Computed values

Crystal & Symmetry & System & Method & Remark & Result \\
\hline
Ag single atom on pristine 1T-phase SnS2 monolayer, free-standing & - & at the transition state for passing through & r²SCAN+rVV10 & - & d⊥ from the sheet mid-plane 0.13 Å; QTAIM charge of Ag 0.29 e; minimum Ag–S separation 2.42 Å; minimum Ag–Sn separation 2.58 Å; energy required to deform the sheet 2.99 eV \\
zircon-type hafnium silicate & - & point defect B_Si, charge 0, spin 1/2, about Cs symmetry, nucleus: Hf with 8 O at 2.11 to 2.33 Å, 3.94 Å from the atom with the most spin & PBEsol on HSE06 geometries & - & spin-up minus spin-down electron count in the atom's Voronoi cell -0.003 electrons \\
two-atom system of uncharged V and Kr in free space & - & lowest electronic state found, spin-unrestricted & scalar-relativistic Hartree-Fock & unlike r2SCAN's & net number of unpaired electrons at 0.25 Å 3; net number of unpaired electrons at 0.35 Å 3; net number of unpaired electrons at 1 Å 5; net number of unpaired electrons at 1.2 Å 5; net number of unpaired electrons at 1.3 Å 5; net number of unpaired electrons at 1.6 Å 3 \\
gas-phase reaction SnF4(SMe2) → SnF4 + Me2S & - & - & a collision-limit estimate on CCSD(T)//PBE0-D3(BJ) & not checked against measurements & common logarithm of an upper bound on the high-pressure-limit rate constant in s⁻¹ at 200 °C 7.8; common logarithm of an upper bound on the high-pressure-limit rate constant in s⁻¹ at 300 °C 9.5; common logarithm of an upper bound on the high-pressure-limit rate constant in s⁻¹ at 400 °C 10.7 \\
gaseous [MnCl2]2 & - & - & ωB97M-V//PBE0-D3(BJ) & spin-contaminated; a ground state's spin is unsure & electronic ground-state spin multiplicity 1 \\
O-deficient, Sr-doped monoclinic HfO2 (P21/c), 3.12% of cation sites holding Sr and 1.56% of O sites empty for charge neutrality & - & clamped to the polar phase's (001) plane at +2% biaxial strain, in its own lowest orientation, one quasi-random Hf31SrO63 cell & r²SCAN+rVV10 & not checked against measurements & average clamped static dielectric constant 17.4; strain-clamped static permittivity along the film normal, with both the long axis and the twofold axis in the plane of the film 19.6; mean electronic dielectric constant 4.51; smallest principal component of the clamped static dielectric tensor 14.7; intermediate principal static dielectric constant at constant strain 17.8; maximum principal static dielectric constant, strain-clamped 19.6 \\
amorphous Ga-Zn oxide (Ga:Zn = 1:1) & - & Ga atom (bonded to 5 O; 3.72 Å from the defect) at interstitial H (charge +1; as a hydroxyl; nearest metals Ga at 2.4 Å, Ga at 2.4 Å, Ga at 2.9 Å, Ga at 3.1 Å and Ga at 3.7 Å) & r2SCAN meta-GGA & not checked against measurements; a learned potential made the glass; without the cell's charged background, about 0.2 eV higher per unit of positive charge; with the core hole its sign may differ & initial-state Ga 1s core-level shift (CLS) from the mean Ga binding energy in the defect-free film -0.22 eV; Ga 1s binding energy shift in the initial-state approximation, relative to the same atom without the defect 0.02 eV \\
reaction of adsorbed Ti(CH3) with adsorbed H to give adsorbed Ti and adsorbed CH4 on N/Ti-terminated TiN(100) & - & - & RPBE//rev-vdW-DF2 & this method puts whole depositions too far uphill & ΔE of reaction with adsorbates at infinite separation -0.23 eV \\
bare α-Al2O3(0001) & - & etch step (*F)2(*O)3AlF → the surface without it + AlF3(g) (AlF3 leaving; once the site has reacted with 3 HF), 1.37 nm² cell & r²SCAN+rVV10 & not checked against measurements; it's only for a move to another site; other bonds change too; the saddle may be that of another motion & reverse activation barrier relative to the adsorbed products 2.55 eV; overall barrier including desorption (largest rise from any state to a later one) 6.06 eV \\
the aqueous cleavage of the Si-N bond of Si(NH2)2F-NHSiH3 (a cluster model of silicon nitride) by H3PO4 & - & 1 further explicit water, etchant at 1 mol/L, associative path & PBE0-D3(BJ)/SMD//B3LYP-D4 & this method missed its lab check; the change with temperature is unreliable; probably overstates the barrier, as another protonated group would leave first; ωB97M-V's Si-N barriers are far below those from measured etch rates & log10 of the reaction rate per bond in 1/s from the Eyring equation at 80 °C with 1 M etchant 8.0; log10 of the reaction rate per bond in 1/s from the Eyring equation at 160 °C with 1 M etchant 8.8 \\
CF4* dissociation to CF3* + F* at the (110) surface of molybdenum & - & - & RPBE//rev-vdW-DF2 & - & activation energy (Ea) relative to the adsorbed reactant state 1.34 eV; apparent activation barrier, referenced to the gas-phase reactant 1.40 eV \\
TaH3(cyclo[CCHCHCHCH])Cp adsorbed on Si-terminated TaSi2(10-12) & - & - & rev-vdW-DF2 & this method missed its lab check & ΔEf (vs. Ta(s), CH4(g), H2(g)) 9.17 eV \\
the aqueous equilibrium [Sb(OH)3] + C3H4O4 ⇌ [Sb(C3H2O4)(OH)(H2O)2] & - & ligand, in any protonation state: malonate & r²SCAN-D4/SMD//B3LYP-D4 with 12 explicit outer waters & not checked against measurements, and ωB97M-V/SMD's mean absolute error on binding constants is 1.8 log units & log10 equilibrium constant (25 °C) 1.6 \\
Ru (ruthenium) & P6_3/mmc & Nb on Ru's site at the prismatic ⟨a⟩ edge dislocation, Burgers vector 1/3⟨11-20⟩, line along [0001], glide plane (1-100), one defect per 8.5 Å of line & DFT (PBEsol) & the same calculation in r2SCAN missed its lab check in other metals & defect–dislocation binding energy, positive for attraction 1.25 eV \\
individual Pd atom on a free-standing 1H-MoSe2 membrane with a defect cut from its upper face by removing one Mo and three Se atoms bonded to it & - & - & HSE06+rVV10 on r²SCAN+rVV10 geometries & the same calculation in r2SCAN+rVV10 missed its lab check & Eb at the lowest-energy site, relative to the free atom (positive = bound) 4.60 eV; ΔETS for atom permeation, referenced to the gas-phase atom -4.05 eV; most favorable site energy, adatom on the perfect sheet as reference -2.53 eV; ETS for penetration vs. adatom on the pristine sheet -1.98 eV \\
a-InGaZnO (In:Ga:Zn = 4:2:3) with one O atom replaced by Cl & - & - & r2SCAN meta-GGA & a learned potential made the glass; not checked against measurements & std. dev. of ΔEr among sites (O vacancy filling, reactant ½Cl2, charge state 0 to +1, Fermi level at the CB minimum) 0.20 eV; std. dev. of ΔEr among sites (O vacancy filling, reactant ½Cl2, charge state +2 to +1, Fermi level at the CB minimum) 0.36 eV \\